Crystal; Symmetry; Functional; Total magnetic moment per atom [Bohr magnetons per atom]
PbLa3W4O14; #12; r²SCAN+U; 0.32
Zn4Sn5Sb6Te; F-43m; r²SCAN+rVV10; 0.00